r²SCAN+rVV10 run on Cs3La2BiSe6 in C2/m finished: closest Bi–Se contact distance = 2.98 angstrom, closest La–Se contact distance = 3.03 angstrom, closest Cs–Se contact distance = 3.59 angstrom
r²SCAN+rVV10 run on LaPrO₂Br₂ in P4mm, tetragonal (remark: 4f levels left out) finished: hull distance = 0.0 meV per atom, ρ_calc = 6.23 g/cc
r²SCAN+rVV10 run on Cs₂CaYbAs₂ in P4̄m2, tetragonal finished: interband ε_2 at 3 eV = 6.2, interband ε_2 at 5 eV = 4.9
r²SCAN+rVV10 run on Ba₂Sn₂S₅ in C2/m, monoclinic finished: plasma energy = 0.31 eV, root-mean-square Fermi velocity = 1.82 ×10⁵ m/s, minimum unscreened plasma frequency = 0.16 eV, max. plasma freq. = 0.44 eV, product of bulk resistivity and mean free path (ρ_0λ) along the optimal axis = 617 ×10⁻¹⁶ Ω m²
r²SCAN+rVV10 run on KScPuCl₆ in P3̄1c, trigonal finished: scandium site moment = 0.20 μ_B, plutonium site moment = 5.25 μ_B
r2SCAN run on Ca₂NiIrSb₂ in Ibam, orthorhombic finished: number of electrons in occupied 3d states per Ni atom = 9.0, normalized first moment of the occupied Ni 3d projected density of states about E_F = -1.94 eV, number of electrons in occupied 5d states per Ir atom = 8.4, normalized first moment of the occupied Ir 5d projected density of states about E_F = -2.79 eV, number of electrons in occupied 5s states per Sb atom = 1.7, normalized first moment of the occupied Sb 5s projected density of states about E_F = -10.14 eV
r²SCAN shifted to the HSE06 gap + spin-orbit coupling run on NaCa₂NpO₆ in R3, rhombohedral finished: ordinary refractive index at 589 nm = 2.01, refractive index along the c axis at 589 nm = 1.98
r2SCAN run on Mg₈SnBi₂ in C2/m, monoclinic finished: mean atoms-in-molecules (AIM) charge on Mg = 1.02 e, mean atoms-in-molecules (AIM) charge on Sn = -3.17 e, mean atoms-in-molecules (AIM) charge on Bi = -2.48 e